[r2SCAN] PuPd2Au4 (I4/mmm, tetragonal): average Bader volume per Pu atom = 20.0 Å³, average Bader volume per Pd atom = 16.3 Å³, average Bader volume per Au atom = 19.8 Å³
[r2SCAN+rVV10] KNa2P (Pmmn): formation energy = -0.41 eV/atom
[r2SCAN] CeRu2B2 (Fddd, orthorhombic): unscreened plasma energy of the conduction electrons = 1.51 eV, minimum unscreened plasma energy over polarizations = 1.18 eV, solar absorptance at zero transmittance = 47 %, VLT (10 nm film) = 21 %, mean imaginary part of the interband dielectric function from 800 to 2500 nm = 29
[r2SCAN+rVV10] Na3Ac2BiS6 (C2/m, monoclinic): NN Bi–S separation = 2.85 Å, NN Na–S separation = 2.90 Å, NN Ac–S separation = 2.97 Å
[r2SCAN shifted to the HSE06 gap] GaPaV2O8 (Cmmm, orthorhombic): RI (long-wavelength limit) = 2.27, electronic part of the relative permittivity (εel) = 5.14, index of refraction at 589 nm = 2.35, birefringence Δn at long wavelengths = 0.180, birefringence at 589 nm = 0.209, Abbe coefficient = 19
[r2SCAN+rVV10] ordered ZnIn0.5Ga0.5Cl3 (C2/c, monoclinic): zinc 3d occupation number per atom = 10, occupied Zn 3d band center relative to the valence band maximum = -5.77 eV, indium 5s occupation number per atom = 1.9, occupied In 5s band center relative to the valence band maximum = -1.57 eV, indium 5p occupation number per atom = 0.7, gallium 4s occupation number per atom = 1.9
[r2SCAN+rVV10] Rb3H2I (P-3m1, trigonal): computed smallest direct band-gap energy Eg,dir = 3.60 eV, computed energy gap including spin-orbit interaction = 3.56 eV
[r2SCAN+rVV10] ErHBrCl (P-3m1, trigonal): electron band mass = 1.40 m₀
[r2SCAN] V3Cr2B6 (Cmmm): Im ε_inter at ħω = 3 eV = 16, Im ε_inter at ħω = 5 eV = 10
[r2SCAN] ScRhAuZn (I-4m2): NN Rh–Zn separation = 2.78 Å, NN Sc–Au separation = 2.78 Å, NN Sc–Rh separation = 2.78 Å
[r2SCAN] Pd2TiIn (P4/mmm, tetragonal): NN Pd–Ti separation = 2.69 Å, NN Pd–In separation = 2.90 Å
[HSE06] TbZnB5O10 (P21/c, monoclinic) (remark: 4f levels left out): computed energy band gap = 7.28 eV